## 4H-carborundum, interstitial Fe (Fe(i)) diffusion, path: the lowest for long-range travel within one plane, charge +2
HSE06 results
remark: a change of spin could lower the barrier; a rival form or path lies close; the supercell may bias an open shell's anisotropy; not checked against measurements
strain derivative of the migration barrier for biaxial strain in the (001) plane (tensile positive): -160 meV/%
minimum strain derivative of the migration barrier over orientations, uniaxial stress along [100] (tensile strain positive): -131 meV/%
maximum strain derivative of the migration barrier over orientations, uniaxial stress along [100] (tensile strain positive): 10 meV/%